First-principles data

Task: estimate the PET-OMat-S (machine-learned potential) result for neutral selenium on the sulfur site in PtNbSSe3 (P3m1) (24-atom cell, chemical potentials of the pure elements) (remark: doubtful: it includes the strain energy of another functional's geometry).
Answer: defect formation enthalpy ΔHf 0.20 eV

Task: estimate the AM05 result for neutral sodium on the silicon site in NaSi2 (P4132) (in the sodium-rich limit, using a cell of 24 atoms) (remark: doubtful: it includes the strain energy of another functional's geometry).
Answer: defect formation enthalpy ΔHf 1.41 eV

Q: What does DFT-PBEsol give for a neutral mercury vacancy (next to 1 S and 3 Se) in Zn2Hg2S3Se (P3m1) (32-atom cell, chemical potentials of the pure elements) (remark: doubtful)?
A: The defect formation enthalpy ΔHf is 1.21 eV.

Task: estimate the DFT-PBEsol result for a neutral native arsenic interstitial in Ga2InAsSb2 (P3m1) (24-atom cell, chemical potentials of the pure elements).
Answer: defect formation enthalpy ΔHf 1.81 eV

Q: What does DFT-PBE give for a neutral Zr-on-Ti antisite (site 1 of 2) in ZrTi3Mo4Si8 (C2) (32-atom cell, from the pure elements) (remark: doubtful: it includes the strain energy of another functional's geometry)?
A: The defect formation enthalpy ΔHf is 0.28 eV.

Task: estimate the r²SCAN+rVV10 result for a neutral selenium vacancy (site 1 of 5) in Ga5In3Te3Se5 (P3m1) (48-atom cell, chemical potentials of the pure elements) (remark: doubtful: it includes the strain energy of another functional's geometry).
Answer: defect formation enthalpy ΔHf 3.52 eV

Q: What does DFT-PBE give for a neutral W vacancy (site 1 of 2) in a sheet of W2MoS6 (27-atom cell, from the pure elements)?
A: The defect formation enthalpy ΔHf is 6.76 eV.

Task: estimate the DFT-r2SCAN result for neutral interstitial copper in zinc-blende HfC (in the hafnium-rich limit, using a cell of 32 atoms).
Answer: defect formation enthalpy ΔHf -0.39 eV

Task: estimate the DFT-PBE result for a neutral O interstitial in Zr3Ag (Pm-3m) (32-atom cell, Zr-rich) (remark: doubtful: it includes the strain energy of another functional's geometry).
Answer: defect formation enthalpy ΔHf -5.10 eV

Q: What does PBE+D4 give for a neutral oxygen vacancy in cubic Ag2O (in the silver-rich limit, using a cell of 48 atoms) (remark: doubtful: it includes the strain energy of another functional's geometry)?
A: The defect formation enthalpy ΔHf is -0.70 eV.

Task: estimate the DFT (LDA) result for a neutral oxygen vacancy (site 2 of 2) in MgC4H4O4 (C2) (26-atom cell, chemical potentials of the pure elements) (remark: doubtful: it includes the strain energy of another functional's geometry).
Answer: defect formation enthalpy ΔHf 5.35 eV

Q: What does DFT-r2SCAN give for a neutral germanium vacancy (next to 3 Te) in SnGe4STe4 (Cm) (30-atom cell, chemical potentials of the pure elements) (remark: doubtful: it includes the strain energy of another functional's geometry)?
A: The defect formation enthalpy ΔHf is 0.03 eV.

Task: estimate the WC result for a neutral B-on-P antisite in B2NP (R3m) (28-atom cell, from the pure elements) (remark: doubtful: it includes the strain energy of another functional's geometry).
Answer: defect formation enthalpy ΔHf 0.73 eV

Q: What does PET-OMat-S (machine-learned potential) give for a neutral Ge interstitial in Ge5Si11 (Pm) (32-atom cell, Si-rich)?
A: The defect formation enthalpy ΔHf is 3.54 eV.

Task: estimate the PET-OMAD-S (machine-learned potential) result for a neutral arsenic vacancy in Re2Na2AsP (P4mm) ((001) biaxial strain ε = +3%, 24-atom cell, relative to the pure elements).
Answer: defect formation enthalpy ΔHf 3.34 eV

Task: estimate the DFT-PBEsol result for a neutral Co vacancy in fluorite-type CoSi2 (Fm-3m) (24-atom cell, Co-rich).
Answer: defect formation enthalpy ΔHf 2.68 eV

Task: estimate the DFT-PBEsol result for a neutral Ge interstitial in Si5C4Ge (Cm) (30-atom cell, from the pure elements) (remark: doubtful).
Answer: defect formation enthalpy ΔHf 6.13 eV

Q: What does PBE+D3(BJ) give for a neutral lithium vacancy in GaLiS2 (R3m) (28-atom cell, chemical potentials of the pure elements) (remark: doubtful: it includes the strain energy of another functional's geometry)?
A: The defect formation enthalpy ΔHf is 3.54 eV.

Task: estimate the r²SCAN+D4 result for a neutral In vacancy in InGaN2 (R3m) (28-atom cell, from the pure elements).
Answer: defect formation enthalpy ΔHf 6.20 eV

Q: What does PW91 give for a neutral sulfur vacancy in a sheet of ZrS2 (in the sulfur-rich limit, using a cell of 36 atoms) (remark: doubtful: it includes the strain energy of another functional's geometry)?
A: The defect formation enthalpy ΔHf is 2.88 eV.

Q: What does SevenNet-0 (machine-learned potential) give for a neutral native oxygen interstitial in NbO2 (I41/a) (in the niobium-rich limit, using a cell of 24 atoms)?
A: The defect formation enthalpy ΔHf is 2.10 eV.

Experiment gives Cu (Fm-3m) a vacancy formation energy of 1.17 eV (monovacancy, trapping model analysis, positron annihilation).
Q: What does DFT-PBEsol give for a neutral monovacancy in Cu (27-atom cell, chemical potentials of the pure elements) (remark: doubtful: it includes the strain energy of another functional's geometry)?
A: The defect formation enthalpy ΔHf is 1.36 eV.

Task: estimate the DFT-PBEsol result for neutral interstitial hydrogen in willemite-II Si3N4 (in the nitrogen-rich limit, using a cell of 28 atoms).
Answer: defect formation enthalpy ΔHf 2.91 eV

Task: estimate the WC result for a neutral aluminum vacancy (site 3 of 7) in Al7P6As (Cm) (42-atom cell, chemical potentials of the pure elements) (remark: doubtful: it includes the strain energy of another functional's geometry).
Answer: defect formation enthalpy ΔHf 5.10 eV